Crystal, Symmetry, Case, Functional, Remark, Result
silicon (Si), Fd-3m, "interstitial Co at the perfect screw dislocation, Burgers vector 1/2⟨110⟩, line along ⟨110⟩, core structure: glide set, reconstructed with a double period, one defect per 15.4 Å of line", r2SCAN, -, "distance from Co to its nearest atom (at the core, charge +1) 2.35 Å; Löwdin charge of Co (at the core, charge +1) 0.76 e; Hirshfeld moment of Co (at the core, charge +1) 1.60 μB; distance of its best site from the core's centre (charge +1) 5.3 Å; excess Voronoi volume of its best site in the clean core (charge +1) -0.7 %"
an extra Co atom in silicon-rich hydrogenated amorphous silicon nitride (SiN:H) with 13% H, -, "charge +3, mean over cells' lowest sites", r2SCAN, this method missed its lab check; the glass is a bond-switching model; charge or spin leaves the guest in some cells; an electronic state is unsure, distance from Co to its nearest atom 1.66 Å